First-principles data

HSE06 on r2SCAN geometries predicts that a Ga atom (bonded to 4 O; 3.40 Å from the defect) at an O vacancy holding one H (charge -1; as H on metal; the missing O was bonded to 1 In and 2 Ga; nearest metals Ga at 1.6 Å, In at 1.7 Å, Ga at 2.2 Å, Ga at 3.3 Å and In at 3.4 Å) in amorphous In-Ga mixed oxide with a molar In-to-Ga ratio of 1:5 (remark: such values missed their lab check; a learned potential made the glass; metals trap two of the electrons, and in HSE06 such forms are almost never as stable as charge +1; includes a lasting rearrangement of the glass) has a ⁷¹Ga quadrupolar coupling constant C_Q of 13.9 MHz.

r²SCAN gives a Ga atom (bonded to 5 O; 3.84 Å from the defect) at interstitial H (charge -1; as H on metal; nearest metals Ga at 1.6 Å, Zn at 2.1 Å, Ga at 2.3 Å, Ga at 2.9 Å and Ga at 3.1 Å) in amorphous Ga-Zn mixed oxide with a molar Ga-to-Zn ratio of 2:1 (remark: such values missed their lab check; a learned potential made the glass; usually not the lowest form at this charge; includes a lasting rearrangement of the glass; the sign means little, as η is near 1) a ⁷¹Ga quadrupolar coupling constant C_Q of 19.2 MHz and a η<sub>Q</sub> of 0.93.